r2SCAN on HSE06 geometries gives C on N's site next to Si on Al's site in wurtzite AlN [P63mc] (charge +1, spin 1/2, about Cs symmetry, nucleus: N with 4 Al at 1.88 to 1.91 Å, 3.02 Å from the atom with the most spin, mean of 2 alike) (remark: in a test radical the isotropic part was over 25% off the all-electron value) an isotropic ¹⁴N hyperfine coupling a of 5.90 MHz and an axial ¹⁴N hyperfine coupling b (A∥ = a + 2b) of 3.01 MHz.